Relaxed structures from a DFT study of an In vacancy near the interface of pseudomorphic In0.5Ga0.5As on InP(001)

They can include metastable forms and reference structures, such as a clean host or a free molecule. Learned potentials proposed many of the starting structures, and made any amorphous part.

A periodic cell (As56Ga24In71P40, charge +3), relaxed in r2SCAN:
191
Lattice="11.8138 0 0 0 11.8138 0 0 0 35.5036" pbc="T T T"
As 4.362 1.582 0.772
As 10.27 1.582 0.771
As 1.524 4.347 0.772
As 7.434 4.348 0.774
As 4.363 7.489 0.77
As 10.27 7.488 0.772
As 1.526 10.257 0.774
As 7.432 10.256 0.773
In 5.892 0.013 2.215
In 11.8 0.015 2.216
In 5.895 5.922 2.214
In 11.8 5.919 2.215
Ga 2.938 2.965 2.255
Ga 8.849 2.964 2.256
Ga 2.941 8.871 2.254
Ga 8.846 8.872 2.254
As 1.599 1.461 3.713
As 7.509 1.456 3.707
As 10.212 4.448 3.71
As 4.301 4.453 3.703
As 1.601 7.365 3.705
As 7.506 7.368 3.708
As 4.303 10.357 3.708
As 10.208 10.36 3.704
Ga 2.947 0.003 5.198
Ga 8.855 0.004 5.199
In 5.897 2.958 5.157
In 11.806 2.958 5.176
Ga 2.948 5.911 5.196
Ga 8.854 5.911 5.194
In 5.9 8.865 5.169
In 11.805 8.865 5.157
As 4.326 1.473 6.647
As 7.501 4.415 6.644
As 10.233 7.38 6.644
As 1.593 10.321 6.646
As 10.23 1.463 6.661
As 1.6 4.426 6.658
As 4.323 7.379 6.655
As 7.504 10.325 6.657
In 5.908 0 8.131
Ga 2.96 2.947 8.122
Ga 8.859 2.951 8.12
In -0.001 5.912 8.134
In 5.907 5.893 8.131
Ga 2.95 8.856 8.121
Ga 8.87 8.85 8.121
In 0 11.793 8.137
As 1.603 1.467 9.579
As 7.513 1.468 9.599
As 4.326 4.409 9.603
As 10.236 4.408 9.581
As 1.602 7.388 9.606
As 7.524 7.361 9.586
As 4.314 10.324 9.587
As 10.237 10.293 9.61
In 5.913 8.843 11.043
In 0.007 2.937 11.068
In 5.916 2.938 11.098
Ga 2.952 5.895 11.061
Ga 8.885 5.884 11.058
In 0.008 8.84 11.129
Ga 2.949 11.809 11.052
Ga 8.878 11.797 11.056
As 4.302 1.445 12.535
As 10.237 1.454 12.525
As 1.599 4.415 12.526
As 7.535 4.43 12.537
As 4.325 7.368 12.506
As 7.513 10.316 12.501
As 10.255 7.291 12.575
As 1.585 10.387 12.562
Ga 2.938 2.942 14.01
Ga 8.894 2.927 14.012
In 5.921 5.908 13.997
Ga 8.889 8.839 13.954
Ga 2.945 8.852 13.956
In 5.906 11.776 13.987
In 0.019 0.088 14.109
In 0.007 5.778 14.12
As 7.489 1.472 15.41
As 4.329 4.409 15.416
As 1.618 7.379 15.427
As 7.534 7.39 15.425
As 4.297 10.306 15.427
As 10.212 10.319 15.424
As 1.531 1.668 15.612
As 10.288 4.207 15.626
Ga 2.942 0.043 16.861
Ga 8.913 0.064 16.884
In 5.912 2.942 16.911
Ga 2.91 5.826 16.897
Ga 8.88 5.843 16.872
In 5.917 8.848 16.925
In 0.007 8.85 16.894
As 10.45 1.644 17.97
As 1.353 4.26 17.97
As 4.384 1.374 18.34
As 7.425 4.527 18.34
As 4.347 7.275 18.308
As 10.293 7.262 18.308
As 1.529 10.449 18.303
As 7.472 10.444 18.308
In 11.785 0.141 19.794
In 8.936 2.889 19.768
In 2.877 3.027 19.77
In 0.044 5.769 19.811
In 5.89 5.921 19.947
In 2.937 8.857 19.879
In 8.882 8.863 19.883
In 5.926 11.802 19.949
P 1.47 1.534 21.316
P 7.415 1.51 21.328
P 4.399 4.406 21.33
P 10.347 4.379 21.317
P 1.45 7.344 21.295
P 10.365 10.388 21.288
P 7.387 7.415 21.363
P 4.429 10.309 21.362
In 2.937 0.018 22.799
In 8.872 0.01 22.817
In 5.907 2.959 22.82
In 2.941 5.906 22.82
In 8.877 5.897 22.802
In 11.811 8.868 22.789
In 0 2.956 22.853
In 5.907 8.864 22.877
P 4.426 1.479 24.285
P 10.336 1.475 24.312
P 1.475 4.442 24.313
P 7.387 4.439 24.288
P 4.418 7.375 24.308
P 10.338 7.395 24.276
P 1.475 10.338 24.276
P 7.395 10.357 24.306
In 5.901 0.014 25.787
In 2.956 2.96 25.787
In 8.856 2.959 25.787
In 5.909 5.907 25.788
In 11.81 5.927 25.784
In 2.945 8.87 25.784
In 8.863 8.865 25.785
In 0 11.808 25.784
P 1.476 1.478 27.257
P 7.377 1.487 27.265
P 4.431 4.436 27.266
P 10.332 4.446 27.258
P 1.471 7.397 27.266
P 7.381 7.391 27.26
P 4.427 10.348 27.259
P 10.337 10.341 27.266
In 8.855 0.008 28.748
In 11.809 2.963 28.738
In 2.95 5.917 28.748
In 5.902 8.87 28.744
In 2.95 0.009 28.751
In 5.903 2.963 28.755
In 8.856 5.916 28.752
In 11.81 8.87 28.755
P 4.418 1.495 30.232
P 10.326 1.498 30.224
P 1.476 4.433 30.226
P 7.383 4.435 30.233
P 4.419 7.404 30.227
P 10.324 7.402 30.232
P 1.477 10.342 30.233
P 7.382 10.34 30.228
In 5.9 0.011 31.694
In 11.806 0.014 31.692
In 2.944 2.965 31.732
In 8.854 2.964 31.732
In 5.898 5.921 31.694
In 11.806 5.917 31.692
In 2.946 8.871 31.733
In 8.851 8.872 31.733
P 1.461 1.468 33.2
P 7.369 1.467 33.201
P 4.428 4.466 33.199
P 10.335 4.465 33.199
P 1.462 7.373 33.2
P 7.369 7.375 33.202
P 4.428 10.373 33.199
P 10.335 10.374 33.198
In 2.942 0.012 34.706
In 8.85 0.011 34.707
In 5.895 2.968 34.659
In 11.802 2.967 34.657
In 2.942 5.918 34.707
In 8.85 5.919 34.707
In 5.895 8.875 34.658
In 11.802 8.875 34.658

A periodic cell (As56Ga24In71P40, charge +2, net moment 1 μB), relaxed in r2SCAN:
191
Lattice="11.8138 0 0 0 11.8138 0 0 0 35.5036" pbc="T T T"
As 4.377 1.56 0.765
As 10.285 1.56 0.765
As 1.536 4.324 0.763
As 7.444 4.325 0.767
As 4.378 7.466 0.764
As 10.284 7.466 0.765
As 1.536 10.233 0.767
As 7.444 10.231 0.764
Ga 2.96 2.946 2.233
Ga 8.869 2.944 2.235
In 0.007 5.896 2.195
In 5.914 5.9 2.196
Ga 2.961 8.851 2.234
Ga 8.867 8.852 2.233
In 0.007 11.807 2.198
In 5.914 11.805 2.194
As 7.519 1.446 3.684
As 1.61 1.454 3.689
As 4.312 4.441 3.684
As 10.223 4.439 3.688
As 1.612 7.353 3.683
As 7.518 7.357 3.688
As 4.316 10.347 3.686
As 10.219 10.347 3.685
In 0.013 2.95 5.135
In 5.92 2.947 5.118
In 0.01 8.85 5.119
In 5.921 8.857 5.129
Ga 2.966 5.901 5.155
Ga 8.875 5.901 5.155
Ga 2.966 11.809 5.152
Ga 8.87 11.805 5.156
As 4.338 1.472 6.614
As 10.236 1.468 6.62
As 1.605 4.428 6.627
As 7.51 4.416 6.61
As 4.333 7.379 6.617
As 10.24 7.38 6.618
As 1.6 10.327 6.605
As 7.514 10.325 6.625
In 5.928 -0.001 8.08
Ga 2.977 2.947 8.058
Ga 8.875 2.95 8.062
In 0.018 5.914 8.087
In 5.932 5.903 8.07
Ga 2.97 8.865 8.05
Ga 8.882 8.851 8.073
In 0.008 11.791 8.074
As 1.613 1.468 9.527
As 4.342 4.417 9.548
As 10.232 4.421 9.544
As 4.33 10.324 9.541
As 7.539 1.465 9.56
As 1.6 7.43 9.552
As 7.526 7.376 9.552
As 10.241 10.314 9.571
Ga 2.989 5.949 10.937
In 11.8 2.901 10.977
In 5.963 2.958 11.008
Ga 8.884 5.898 10.999
In 5.93 8.855 10.999
Ga 2.936 11.78 10.965
Ga 8.899 11.797 11.023
In 0.016 8.878 11.079
As 1.56 4.483 12.388
As 4.341 1.411 12.459
As 10.296 1.423 12.525
As 7.549 4.431 12.513
As 10.245 7.332 12.513
As 4.343 7.36 12.469
As 7.514 10.332 12.483
As 1.603 10.405 12.546
Ga 3.225 3.227 13.575
Ga 8.922 2.91 13.91
Ga 2.951 8.832 13.877
Ga 8.888 8.856 13.918
In 0.024 5.872 14.008
In 5.938 5.91 13.96
In 5.961 11.813 13.983
In 0.163 0.164 14.167
As 7.552 1.495 15.405
As 4.304 4.373 15.412
As 1.606 7.412 15.399
As 7.561 7.367 15.418
As 4.355 10.247 15.373
As 10.261 10.328 15.379
As 10.281 4.318 15.516
As 0.037 2.811 16.744
Ga 2.88 5.857 16.809
Ga 8.908 11.796 16.809
In 5.929 2.902 16.88
Ga 8.865 5.87 16.913
In 5.95 8.789 16.93
In 11.77 8.816 16.877
Ga 3.2 11.439 17.118
As 10.334 1.503 18.243
As 1.366 4.405 18.22
As 4.341 1.374 18.313
As 7.397 4.511 18.333
As 4.316 7.228 18.311
As 7.463 10.451 18.318
As 10.251 7.284 18.352
As 1.48 10.355 18.367
In 0.002 0.058 19.927
In 2.865 2.924 19.87
In 8.847 2.987 19.895
In 11.755 5.864 19.939
In 2.944 8.788 19.935
In 8.836 8.865 19.91
In 5.869 5.896 19.956
In 5.907 11.791 19.953
P 4.381 4.374 21.345
P 10.34 10.342 21.347
P 1.459 1.487 21.415
P 7.383 1.49 21.362
P 10.32 4.39 21.415
P 1.439 7.34 21.379
P 7.354 7.393 21.38
P 4.424 10.29 21.374
In 5.881 2.936 22.869
In 11.793 2.938 22.926
In 2.935 5.87 22.869
In 8.832 5.903 22.872
In 5.893 8.842 22.904
In 11.796 8.854 22.867
In 2.951 11.784 22.869
In 8.851 11.802 22.859
P 4.42 1.453 24.332
P 7.358 4.418 24.327
P 4.407 7.353 24.333
P 10.319 7.376 24.327
P 1.466 10.317 24.33
P 7.379 10.331 24.334
P 10.312 1.449 24.35
P 1.467 4.418 24.356
In 2.947 2.931 25.835
In 8.836 2.942 25.828
In 5.891 5.89 25.831
In 11.797 5.904 25.829
In 2.939 8.839 25.828
In 8.849 8.849 25.831
In 5.9 11.8 25.83
In 11.803 11.791 25.831
P 1.466 1.454 27.291
P 7.37 1.462 27.296
P 4.421 4.413 27.296
P 10.322 4.42 27.286
P 1.463 7.369 27.296
P 7.371 7.367 27.288
P 4.421 10.32 27.286
P 10.328 10.32 27.297
In 5.899 2.939 28.784
In 11.804 2.941 28.771
In 2.944 5.892 28.782
In 8.85 5.895 28.781
In 5.899 8.846 28.777
In 11.806 8.847 28.784
In 2.947 11.796 28.781
In 8.853 11.801 28.783
P 4.417 1.468 30.249
P 10.327 1.473 30.246
P 1.473 4.405 30.246
P 7.383 4.409 30.249
P 4.418 7.377 30.247
P 10.324 7.376 30.249
P 1.477 10.314 30.25
P 7.382 10.314 30.247
In 2.949 2.94 31.75
In 5.903 5.895 31.709
In 11.81 5.894 31.71
In 5.904 11.801 31.71
In 11.811 11.803 31.708
In 8.858 2.942 31.751
In 2.951 8.847 31.752
In 8.856 8.848 31.751
P 1.469 1.44 33.206
P 7.376 1.44 33.205
P 4.434 4.44 33.204
P 10.341 4.441 33.206
P 1.468 7.347 33.205
P 7.376 7.347 33.206
P 4.434 10.348 33.206
P 10.342 10.349 33.204
In 0.001 2.942 34.657
In 5.908 2.944 34.658
In 2.955 5.896 34.71
In 8.861 5.896 34.712
In 5.908 8.85 34.657
In 0.001 8.851 34.658
In 2.954 11.803 34.711
In 8.862 11.803 34.711

A periodic cell (As56Ga24In71P40, charge +1), relaxed in r2SCAN:
191
Lattice="11.8138 0 0 0 11.8138 0 0 0 35.5036" pbc="T T T"
As 10.304 1.55 0.775
As 4.393 1.552 0.771
As 1.553 4.317 0.771
As 7.459 4.318 0.774
As 4.395 7.457 0.772
As 10.3 7.458 0.772
As 1.553 10.226 0.774
As 7.46 10.224 0.771
Ga 2.98 2.939 2.247
Ga 8.888 2.938 2.248
In 0.026 5.891 2.209
In 5.936 5.895 2.214
Ga 2.981 8.845 2.247
Ga 8.887 8.845 2.247
In 0.032 11.801 2.218
In 5.934 11.8 2.208
As 1.642 1.444 3.709
As 7.542 1.439 3.698
As 4.338 4.43 3.7
As 10.247 4.429 3.703
As 1.635 7.346 3.697
As 7.544 7.349 3.706
As 4.342 10.336 3.699
As 10.245 10.335 3.701
In 5.947 2.938 5.146
In 0.037 8.839 5.148
In 0.039 2.939 5.158
Ga 2.991 5.892 5.175
Ga 8.904 5.891 5.183
In 5.95 8.852 5.154
Ga 3.006 11.8 5.182
Ga 8.899 11.798 5.177
As 10.264 1.457 6.642
As 1.637 4.413 6.644
As 7.544 4.403 6.638
As 4.362 7.369 6.634
As 10.274 7.364 6.649
As 1.631 10.321 6.625
As 7.548 10.318 6.648
As 4.389 1.452 6.652
Ga 3.01 2.929 8.082
Ga 8.911 2.936 8.104
In 0.052 5.888 8.125
In 5.962 5.894 8.096
Ga 8.917 8.848 8.107
Ga 3.005 8.86 8.075
In 0.04 11.784 8.106
In 5.998 11.81 8.144
As 7.629 1.446 9.641
As 1.636 1.468 9.553
As 4.382 4.392 9.562
As 10.273 4.391 9.59
As 1.636 7.416 9.565
As 7.561 7.365 9.572
As 4.367 10.32 9.563
As 10.277 10.311 9.606
Ga 3.028 5.93 10.947
In 6.005 2.943 11.042
Ga 8.913 5.881 11.03
In 5.974 8.855 11.024
Ga 2.956 11.77 10.99
In 0.006 2.861 11.057
In 0.047 8.858 11.1
Ga 9.03 11.805 11.155
As 1.578 4.493 12.405
As 4.36 1.412 12.474
As 7.608 4.394 12.544
As 4.398 7.321 12.459
As 10.261 7.33 12.532
As 7.547 10.342 12.511
As 1.63 10.375 12.541
As 10.503 1.35 12.741
Ga 3.262 3.252 13.579
Ga 3.025 8.825 13.844
Ga 8.922 8.874 13.946
Ga 8.986 2.869 13.961
In 0.044 5.888 14.039
In 5.99 5.895 13.975
In 5.945 11.775 14.018
In 0.525 0.07 14.484
As 7.521 1.51 15.417
As 4.314 4.404 15.416
As 7.545 7.416 15.43
As 1.6 7.467 15.397
As 4.293 10.264 15.38
As 10.299 10.355 15.39
As 10.258 4.369 15.542
Ga 2.597 11.705 16.524
Ga 8.906 0.008 16.79
As 0.008 2.896 16.789
Ga 2.856 5.894 16.784
In 5.837 2.857 16.921
Ga 8.806 5.89 16.914
In 5.885 8.841 16.912
In 11.731 8.82 16.942
As 4.118 1.271 18.11
As 1.345 4.457 18.234
As 10.313 1.533 18.253
As 7.348 4.497 18.316
As 4.296 7.238 18.302
As 1.489 10.392 18.312
As 7.436 10.479 18.292
As 10.191 7.275 18.369
In 5.76 0.006 19.807
In 2.87 2.885 19.78
In 11.804 0.03 19.879
In 8.796 2.986 19.888
In 5.837 5.893 19.937
In 11.718 5.882 19.948
In 2.908 8.831 19.875
In 8.786 8.889 19.896
P 7.282 1.473 21.29
P 4.334 4.365 21.309
P 4.39 10.306 21.343
P 10.303 10.357 21.332
P 1.432 1.495 21.371
P 10.282 4.388 21.408
P 1.417 7.373 21.355
P 7.319 7.398 21.368
In 8.783 0.005 22.801
In 5.842 2.938 22.828
In 2.9 5.876 22.826
In 11.764 8.869 22.842
In 2.916 11.799 22.829
In 11.772 2.931 22.892
In 8.801 5.91 22.854
In 5.856 8.859 22.871
P 10.269 1.448 24.312
P 4.39 1.457 24.313
P 1.441 4.42 24.332
P 7.324 4.415 24.303
P 4.377 7.356 24.306
P 10.295 7.382 24.312
P 1.441 10.328 24.311
P 7.348 10.338 24.314
In 2.924 2.938 25.81
In 8.813 2.946 25.799
In 5.865 5.896 25.802
In 11.776 5.907 25.805
In 2.915 8.845 25.801
In 8.826 8.859 25.805
In 5.874 11.807 25.807
In 11.769 11.799 25.797
P 1.442 1.456 27.271
P 7.354 1.463 27.281
P 4.404 4.415 27.282
P 10.304 4.419 27.268
P 1.447 7.37 27.281
P 7.353 7.369 27.27
P 4.403 10.32 27.272
P 10.31 10.323 27.282
In 5.886 2.944 28.768
In 11.79 2.945 28.755
In 2.932 5.896 28.767
In 8.837 5.898 28.762
In 5.886 8.85 28.76
In 11.793 8.85 28.767
In 2.93 11.8 28.761
In 8.84 11.806 28.768
P 4.409 1.466 30.238
P 10.32 1.472 30.239
P 1.466 4.404 30.237
P 7.377 4.408 30.241
P 4.412 7.376 30.239
P 10.317 7.374 30.24
P 1.47 10.313 30.241
P 7.375 10.312 30.239
In 2.946 2.941 31.742
In 8.856 2.943 31.745
In 5.901 5.896 31.704
In 11.807 5.895 31.704
In 2.949 8.848 31.745
In 8.854 8.849 31.744
In 5.901 11.802 31.703
In 11.808 11.804 31.703
P 1.473 1.437 33.205
P 7.38 1.437 33.205
P 4.438 4.436 33.203
P 10.346 4.436 33.206
P 1.473 7.343 33.205
P 7.38 7.343 33.205
P 4.439 10.344 33.205
P 10.346 10.344 33.204
In 0.01 2.941 34.663
In 5.917 2.943 34.662
In 2.964 5.894 34.714
In 8.87 5.895 34.715
In 0.01 8.85 34.663
In 5.917 8.848 34.662
In 2.963 11.801 34.714
In 8.872 11.802 34.715

A periodic cell (As56Ga24In71P40, net moment 1 μB), relaxed in r2SCAN:
191
Lattice="11.8138 0 0 0 11.8138 0 0 0 35.5036" pbc="T T T"
As 4.372 1.573 0.768
As 10.279 1.573 0.768
As 1.53 4.34 0.768
As 7.438 4.34 0.769
As 4.372 7.48 0.767
As 10.279 7.479 0.769
As 1.531 10.248 0.769
As 7.438 10.247 0.767
In 5.905 0.003 2.21
In 11.812 0.005 2.212
Ga 2.951 2.957 2.246
Ga 8.859 2.956 2.246
In 5.905 5.911 2.21
In 11.812 5.908 2.211
Ga 2.952 8.863 2.245
Ga 8.858 8.864 2.245
As 1.599 1.465 3.702
As 7.507 1.461 3.697
As 10.211 4.449 3.702
As 4.303 4.452 3.697
As 1.601 7.369 3.697
As 7.507 7.37 3.699
As 4.304 10.357 3.699
As 10.209 10.358 3.697
Ga 2.952 0.003 5.181
Ga 8.859 0.004 5.182
In 5.905 2.957 5.15
In 11.812 2.957 5.164
Ga 2.951 5.91 5.182
Ga 8.858 5.91 5.181
In 5.905 8.864 5.157
In 11.812 8.864 5.15
As 4.317 1.483 6.636
As 10.222 1.476 6.646
As 1.589 4.438 6.647
As 7.493 4.43 6.636
As 4.316 7.388 6.642
As 10.225 7.389 6.636
As 1.585 10.338 6.636
As 7.494 10.339 6.642
In 5.905 0.008 8.119
Ga 2.954 2.955 8.106
Ga 8.856 2.958 8.106
In 5.905 5.905 8.119
In 11.812 5.919 8.124
Ga 2.947 8.865 8.103
Ga 8.863 8.862 8.104
In 11.812 11.809 8.124
As 1.59 1.488 9.575
As 7.498 1.487 9.586
As 4.313 4.426 9.587
As 10.22 4.425 9.575
As 1.591 7.406 9.591
As 7.506 7.388 9.576
As 4.305 10.338 9.576
As 10.22 10.321 9.591
Ga 2.943 0.008 11.045
Ga 8.864 0.002 11.047
Ga 2.945 5.91 11.047
Ga 8.867 5.904 11.045
In 5.905 8.863 11.044
In 5.906 2.956 11.081
In 11.812 2.957 11.066
In 11.811 8.863 11.101
As 4.299 1.462 12.526
As 10.224 1.468 12.519
As 1.587 4.445 12.519
As 7.513 4.45 12.528
As 10.233 7.335 12.545
As 4.316 7.382 12.503
As 7.495 10.344 12.503
As 1.577 10.391 12.545
Ga 2.926 2.955 14.001
Ga 8.886 2.956 14.003
In 5.906 5.915 14.005
Ga 2.938 8.863 13.958
Ga 8.872 8.864 13.959
In 5.904 11.811 14.005
In 0.008 0.079 14.089
In 11.802 5.833 14.089
As 7.504 1.489 15.428
As 4.306 4.423 15.426
As 1.611 7.397 15.432
As 7.517 7.408 15.43
As 4.294 10.318 15.43
As 10.199 10.331 15.434
As 1.538 1.631 15.569
As 10.274 4.283 15.57
Ga 2.933 0.042 16.874
Ga 8.929 0.083 16.931
In 5.905 2.957 16.908
Ga 2.881 5.832 16.926
Ga 8.877 5.871 16.876
In 5.905 8.863 16.938
In 11.813 8.864 16.9
As 10.494 1.643 17.987
As 1.317 4.276 17.989
As 4.371 1.391 18.342
As 7.44 4.52 18.343
As 4.346 7.277 18.317
As 10.289 7.277 18.324
As 7.463 10.449 18.317
As 1.521 10.452 18.325
In 11.733 0.138 19.8
In 8.961 2.872 19.766
In 2.847 3.036 19.765
In 0.07 5.776 19.802
In 5.916 0 19.942
In 5.893 5.911 19.942
In 2.936 8.861 19.884
In 8.872 8.866 19.885
P 1.458 1.519 21.319
P 7.414 1.514 21.334
P 4.393 4.398 21.332
P 10.349 4.392 21.32
P 1.448 7.356 21.315
P 10.361 10.369 21.315
P 7.379 7.41 21.37
P 4.429 10.315 21.371
In 2.93 0.02 22.799
In 8.865 0.005 22.815
In 5.903 2.956 22.819
In 11.811 2.956 22.843
In 2.944 5.906 22.815
In 8.877 5.892 22.8
In 11.811 8.862 22.805
In 5.904 8.863 22.875
P 4.423 1.475 24.295
P 10.334 1.474 24.315
P 1.475 4.438 24.315
P 7.384 4.436 24.295
P 4.417 7.373 24.316
P 10.334 7.386 24.291
P 1.475 10.339 24.291
P 7.392 10.352 24.316
In 5.9 0.008 25.788
In 2.955 2.956 25.786
In 8.854 2.955 25.786
In 5.908 5.903 25.788
In 11.81 5.917 25.786
In 2.946 8.866 25.788
In 8.863 8.859 25.788
In 11.812 11.808 25.785
P 1.475 1.474 27.265
P 7.377 1.48 27.271
P 4.431 4.431 27.271
P 10.333 4.437 27.265
P 1.471 7.388 27.272
P 7.381 7.384 27.268
P 4.427 10.341 27.268
P 10.337 10.337 27.272
In 11.811 2.956 28.742
In 5.904 8.863 28.748
In 2.951 0.003 28.753
In 8.857 0.002 28.75
In 5.904 2.956 28.755
In 2.952 5.91 28.751
In 8.858 5.909 28.754
In 11.811 8.863 28.755
P 4.422 1.487 30.235
P 10.33 1.488 30.23
P 1.479 4.424 30.23
P 7.387 4.425 30.235
P 4.423 7.395 30.232
P 10.329 7.394 30.236
P 1.48 10.332 30.236
P 7.386 10.331 30.232
In 5.905 0.002 31.696
In 11.811 0.004 31.694
In 2.95 2.957 31.734
In 8.859 2.955 31.735
In 5.904 5.91 31.695
In 11.812 5.908 31.694
In 2.952 8.863 31.736
In 8.857 8.863 31.736
P 1.468 1.457 33.199
P 7.376 1.456 33.199
P 4.434 4.456 33.199
P 10.342 4.456 33.199
P 1.468 7.363 33.199
P 7.375 7.363 33.2
P 4.434 10.363 33.2
P 10.341 10.364 33.199
In 2.951 0.003 34.709
In 8.859 0.003 34.709
In 5.905 2.956 34.657
In 11.812 2.956 34.657
In 2.951 5.91 34.709
In 8.859 5.91 34.709
In 5.905 8.863 34.657
In 11.812 8.863 34.657

A periodic cell (As56Ga24In71P40, charge -3), relaxed in r2SCAN:
191
Lattice="11.8138 0 0 0 11.8138 0 0 0 35.5036" pbc="T T T"
As 4.386 1.586 0.759
As 10.293 1.587 0.759
As 1.543 4.358 0.76
As 7.449 4.359 0.758
As 4.385 7.492 0.759
As 10.291 7.494 0.761
As 1.542 10.264 0.758
As 7.449 10.266 0.759
In 0.01 0.018 2.221
In 5.917 0.018 2.223
Ga 2.965 2.971 2.25
Ga 8.873 2.975 2.248
In 0.01 5.925 2.223
In 5.917 5.925 2.222
Ga 2.962 8.876 2.248
Ga 8.87 8.881 2.25
As 1.613 1.481 3.691
As 7.521 1.486 3.688
As 4.315 4.461 3.691
As 10.223 4.461 3.692
As 1.61 7.391 3.692
As 7.519 7.39 3.691
As 4.313 10.366 3.688
As 10.221 10.371 3.692
Ga 2.961 0.012 5.189
Ga 8.873 0.027 5.189
In 0.013 2.97 5.176
In 5.923 2.976 5.174
Ga 2.959 5.921 5.19
Ga 8.874 5.931 5.19
In 0.008 8.88 5.177
In 5.912 8.875 5.174
As 4.328 1.488 6.622
As 10.239 1.491 6.64
As 1.596 4.454 6.637
As 7.513 4.459 6.633
As 4.319 7.395 6.632
As 10.237 7.398 6.637
As 1.594 10.362 6.64
As 7.505 10.364 6.623
In 5.916 0.019 8.132
Ga 2.966 2.963 8.112
Ga 8.896 2.997 8.126
In 5.917 5.928 8.139
Ga 2.937 8.856 8.126
Ga 8.867 8.89 8.114
In 0.009 0.019 8.162
In 0.009 5.926 8.161
As 1.595 1.529 9.586
As 7.524 1.513 9.554
As 4.317 4.433 9.562
As 10.234 4.448 9.608
As 1.601 7.402 9.608
As 7.519 7.418 9.563
As 4.311 10.338 9.555
As 10.241 10.321 9.589
Ga 2.943 0.002 11.031
Ga 8.892 0.035 11.031
In 5.926 2.979 11.054
Ga 2.902 5.829 11.102
Ga 8.935 6.022 11.104
In 5.91 8.872 11.056
In 0.103 3.08 11.155
In 11.734 8.767 11.158
As 4.32 1.476 12.471
As 10.247 1.519 12.479
As 7.525 4.473 12.476
As 4.307 7.38 12.476
As 1.587 10.334 12.48
As 7.515 10.378 12.472
As 1.455 4.672 12.705
As 10.38 7.177 12.71
Ga 2.907 3.042 13.817
Ga 8.929 8.812 13.817
In 0.01 0.02 13.963
In 5.917 0.021 13.968
Ga 8.957 3.069 13.982
In 5.918 5.928 13.964
Ga 2.878 8.787 13.984
As 10.428 4.666 15.142
As 1.406 7.191 15.144
As 7.542 1.543 15.373
As 1.614 1.559 15.376
As 4.302 4.412 15.382
As 7.533 7.443 15.382
As 4.294 10.313 15.375
As 10.222 10.295 15.377
In 11.743 3.082 16.737
Ga 8.951 5.859 16.691
Ga 2.885 5.999 16.691
In 0.095 8.776 16.741
Ga 2.948 0.027 16.782
Ga 8.888 0.016 16.781
In 5.924 2.984 16.856
In 5.913 8.873 16.857
As 10.303 1.43 18.25
As 1.55 4.551 18.248
As 10.285 7.308 18.248
As 4.373 1.4 18.287
As 7.483 4.567 18.265
As 4.351 7.292 18.266
As 1.532 10.43 18.253
As 7.462 10.458 18.287
In 0.009 0.024 19.835
In 2.946 2.991 19.801
In 8.872 2.975 19.803
In 0.01 5.929 19.833
In 5.917 5.93 19.847
In 2.962 8.884 19.804
In 8.888 8.868 19.802
In 5.917 0.022 19.873
P 1.477 1.518 21.335
P 7.39 1.525 21.347
P 4.445 4.432 21.339
P 10.356 4.432 21.337
P 1.476 7.427 21.337
P 7.388 7.428 21.339
P 4.443 10.334 21.348
P 10.355 10.342 21.335
In 2.959 0.025 22.783
In 8.872 0.021 22.783
In 0.007 2.975 22.819
In 5.913 2.98 22.825
In 2.961 5.932 22.779
In 8.871 5.927 22.779
In 0.01 8.885 22.819
In 5.918 8.879 22.825
P 4.432 1.492 24.306
P 10.341 1.492 24.306
P 1.491 4.46 24.302
P 7.399 4.462 24.306
P 4.432 7.397 24.306
P 10.34 7.4 24.302
P 1.491 10.368 24.306
P 7.399 10.367 24.306
In 0.008 0.022 25.774
In 5.915 0.023 25.773
In 2.961 2.977 25.772
In 8.869 2.976 25.772
In 0.008 5.93 25.77
In 5.915 5.929 25.774
In 2.962 8.883 25.772
In 8.87 8.882 25.772
P 1.484 1.499 27.267
P 7.391 1.499 27.267
P 4.44 4.452 27.268
P 10.347 4.453 27.267
P 1.484 7.405 27.266
P 7.391 7.406 27.268
P 4.44 10.359 27.267
P 10.347 10.359 27.268
In 2.962 0.022 28.743
In 8.868 0.022 28.743
In 0.008 2.976 28.741
In 5.915 2.975 28.742
In 2.961 5.929 28.742
In 8.869 5.928 28.742
In 0.009 8.882 28.742
In 5.915 8.882 28.742
P 4.434 1.505 30.228
P 10.341 1.506 30.228
P 1.491 4.443 30.228
P 7.398 4.443 30.228
P 4.434 7.412 30.228
P 10.341 7.412 30.228
P 1.491 10.35 30.228
P 7.398 10.35 30.228
In 0.009 0.02 31.692
In 5.916 0.02 31.692
In 2.962 2.974 31.731
In 8.87 2.974 31.732
In 0.009 5.927 31.692
In 5.916 5.927 31.691
In 2.962 8.881 31.732
In 8.869 8.881 31.731
P 1.48 1.474 33.191
P 7.387 1.474 33.191
P 4.446 4.472 33.191
P 10.353 4.473 33.192
P 1.48 7.38 33.192
P 7.387 7.381 33.191
P 4.446 10.379 33.191
P 10.353 10.379 33.191
In 2.963 0.019 34.71
In 8.87 0.02 34.711
In 0.01 2.973 34.66
In 5.917 2.973 34.66
In 2.963 5.925 34.71
In 8.87 5.927 34.71
In 0.009 8.879 34.66
In 5.916 8.879 34.66
